DFT results

rev-vdW-DF2 run on a single Os adatom on bare TiN(111), ending in Ti (remark: the same calculation in r2SCAN+rVV10 missed its lab check on barriers; the program warned about an electronic state) finished: hopping diffusion barrier E_hop along the lowest-barrier direction = 0.322 eV
r2SCAN+rVV10 in VASP run on a single Pt adatom on monolayer WS2 under 3% of biaxial tension (remark: this method missed its lab check on barriers) finished: hopping diffusion barrier E_hop along the lowest-barrier direction = 0.700 eV
r2SCAN+rVV10 run on a single Nb adatom on Ir(100) (remark: this method missed its lab check on barriers) finished: hopping diffusion barrier E_hop along the lowest-barrier direction = 1.281 eV, activation barrier for atomic exchange between the adatom and the surface layer = 1.305 eV
PBEsol run on a single Ir adatom on Au(111) under 1.5% of biaxial compression (remark: not checked against measurements; functionals disagree on its spin) finished: hopping diffusion barrier E_hop along the lowest-barrier direction = 0.138 eV, activation barrier for atomic exchange between the adatom and the surface layer = 0.808 eV
PBEsol run on individual osmium adatom on the surface of monolayer 1T-ZrS2 (remark: the same calculation in r2SCAN+rVV10 missed its lab check on barriers; assumes that the spin changes freely along the path) finished: hopping diffusion barrier E_hop along the lowest-barrier direction = 0.722 eV
RPBE run on Ti monomer on W(100) (remark: the same calculation in r2SCAN+rVV10 missed its lab check on barriers) finished: hopping diffusion barrier E_hop along the lowest-barrier direction = 1.105 eV, activation energy for adatom hopping in the second easiest direction = 1.235 eV
PBEsol run on a single Al adatom on Si(111), with one F on each top Si atom (remark: the same calculation in r2SCAN+rVV10 missed its lab check on barriers; an idealized termination) finished: hopping diffusion barrier E_hop along the lowest-barrier direction = 0.060 eV
RPBE run on Ga monomer on Al(111) (remark: the same calculation in r2SCAN+rVV10 missed its lab check on barriers) finished: hopping diffusion barrier E_hop along the lowest-barrier direction = 0.044 eV
r2SCAN+rVV10 run on one Ta atom adsorbed on the Rh(111) slab with an applied equibiaxial tensile strain of 3% (remark: not checked against measurements; the slab's magnetism may be an artefact) finished: hopping diffusion barrier E_hop along the lowest-barrier direction = 0.417 eV
RPBE run on In monomer on Os(0001) (remark: the same calculation in r2SCAN+rVV10 missed its lab check on barriers) finished: hopping diffusion barrier E_hop along the lowest-barrier direction = 0.050 eV
HSE06//r2SCAN+rVV10 run on individual aluminum adatom on the surface of monolayer 1T-PtSe2 (remark: the same calculation in r2SCAN+rVV10 missed its lab check on barriers; the program warned about an electronic state; may depend on the cell and k-mesh) finished: hopping diffusion barrier E_hop along the lowest-barrier direction = 0.226 eV
r2SCAN+rVV10 run on isolated W adatom on Pt(111) under 1.5% biaxial compressive strain (remark: not checked against measurements; the program warned about an electronic state) finished: hopping diffusion barrier E_hop along the lowest-barrier direction = 0.281 eV, activation barrier for atomic exchange between the adatom and the surface layer = 0.891 eV
r2SCAN+rVV10 run on single sodium atom supported on bare m-ZrO2(-111) (remark: this method missed its lab check on barriers) finished: hopping diffusion barrier E_hop along the lowest-barrier direction = 0.507 eV, activation energy for adatom hopping in the second easiest direction = 0.630 eV
rev-vdW-DF2 run on individual rhodium adatom on the surface of monolayer 1T-PtS2 (remark: the same calculation in r2SCAN+rVV10 missed its lab check on barriers) finished: hopping diffusion barrier E_hop along the lowest-barrier direction = 0.333 eV
RPBE run on Ge monomer on Ru(10-10) (remark: the same calculation in r2SCAN+rVV10 missed its lab check on barriers; the program warned about an electronic state; the slab's magnetism may be an artefact) finished: hopping diffusion barrier E_hop along the lowest-barrier direction = 0.465 eV, activation energy for adatom hopping in the second easiest direction = 0.985 eV
HSE06//r2SCAN+rVV10 run on a single Ga adatom on bare InP(110) (remark: the same calculation in r2SCAN+rVV10 missed its lab check on barriers) finished: hopping diffusion barrier E_hop along the lowest-barrier direction = 0.122 eV, activation energy for adatom hopping in the second easiest direction = 0.324 eV